DFT results

Pb2CdSnTe4 (space group No. 160) was studied in HISS, where its atomic volume equals 33 Å³ per atom. Within DFT (PBEsol), HfGeS (space group P4/nmm) is found to have an elastic constant C33 of 276.9 GPa, an elastic constant C44 of 81.31 GPa, a Hill-averaged Poisson ratio of 0.234, a speed of sound (longitudinal, polycrystalline) of 5.282 km s⁻¹, a transverse elastic wave velocity in the polycrystal of 3.111 km s⁻¹ and a θD from the mean sound velocity of 400.4 K. WPt2Cu (space group No. 123) (biaxially strained by +1.5% in the (100) plane) was studied in DFT (r2SCAN), where its c-axis lattice parameter equals 7.551 Å, its density ρ equals 18.07 g/cm3, its nearest-neighbor distance averaged over all atoms equals 2.717 Å, its shortest Cu nearest-neighbour distance equals 2.706 Å, its maximum distance from Cu to its first-shell neighbors equals 2.821 Å and its strain perpendicular to the (100) plane equals -1.056 %. Within DFT (r2SCAN), Ti2GaP (space group No. 63) is found to have an average DOS within approximately ±0.2 eV of the Fermi level of 0.523 states/eV per atom. AlB7N8 (space group No. 156) (biaxially strained by -1% in the (0001) plane) was studied in hybrid DFT (HSE06), where its calculated direct gap Eg,dir equals 5.976 eV. Na2AuCl (space group No. 225) was studied in DFT (r2SCAN), where its orientationally averaged effective hole mass (harmonic average) equals 0.478 m0. ordered Sc0.5Al0.5N (space group No. 160) (6 GPa) was studied in TASK, where its calculated energy band gap equals 4.2 eV. SrMg2TeO6 (space group No. 148) was studied in MACE-MPA-0+D3(BJ) (machine-learned potential), where its atomic volume equals 13 Å³ per atom. Within PET-MAD-S 1.6 (machine-learned potential), KNa2Au3P2 (space group No. 166) (under +1.5% shear between [1-100] and [0001]) is found to have a lowest optical-branch frequency at the BZ center (negative for an imaginary mode) of 42.16 cm^-1. Within optB88-vdW, BaSrCaAs2 (space group No. 36) is found to have an orientationally averaged effective hole mass (harmonic average) of 0.552 m0. BaLaHf2O5 (space group No. 123) was studied in r²SCAN+D3(BJ)-ATM, where its average DOS within approximately ±0.2 eV of the Fermi level equals 0.154 states/eV per atom. Ba2Sc2Ag2SeS5 (space group No. 8) was studied in MACE-MPA-0 (machine-learned potential), where its Hill shear modulus equals 25.55 GPa, its VRH Young's modulus equals 66.15 GPa, its Hill-averaged Poisson ratio equals 0.294, its speed of sound (longitudinal, polycrystalline) equals 4.312 km s⁻¹, its transverse elastic wave velocity in the polycrystal equals 2.328 km s⁻¹ and its θD from the mean sound velocity equals 268.0 K. Within WC, Hf2N2Se (space group No. 164) (remark: doubtful: it includes the strain energy of another functional's geometry) is found to have a ΔE relative to P63/mmc of 15.16 meV per atom. Within DFT (LDA), K2NaTa3O9 (space group No. 164) is found to have a ΔHf of -3.0 eV/atom. Within WC, Ti3AuZn2 (space group No. 99) is found to have an average DOS within approximately ±0.2 eV of the Fermi level of 0.640 states/eV per atom. Within DFT (PBEsol), Na2Pb2S3 (space group No. 12) (-0.75% strain applied along the [001] axis) is found to have an atomic volume of 28 Å³ per atom.